Computed values

Within r2SCAN with HSE06 band edges, a hydrogen substitutional on oxygen in sinoite (disilicon dinitride oxide) (remark: the carriers may be the host's own; the host's gap may be too narrow; the carriers probably lie mostly on the host's atoms; this method missed its lab check) is found to have a transition level (+/-) above Ev of 3.77 eV and a transition level (+/-) below Ec of 2.84 eV.